crystal & case & functional & remark & ionisation energy (polarization's positive face) [eV] & ionisation energy (polarization's negative face) [eV] & electron affinity (polarization's positive face) [eV] & electron affinity (polarization's negative face) [eV] & theoretical band gap (counting any surface states) [eV] \\
\hline
free-standing (111) slab of polar orthorhombic (Pca21) HfO2 with 2 cation layers & polar axis c, with 4 × (O replaced by 2 F) on each face per 45 Å² cell & HSE06 on r2SCAN+rVV10 geometries & not checked against measurements; it may have no barrier to the lower form; only metastable; the k-mesh can miss a band edge & 10.43 & 10.87 & 4.25 & 4.69 & 6.2 \\